Calculated properties

Compound, Symmetry, Method, Result
AlBiV₃, R3m, r2SCAN+rVV10, V/N 18.5 A^3/atom
MoO₅Zn₂, P1̄, r2SCAN, total magnetic moment per atom 0.00 μ_B/atom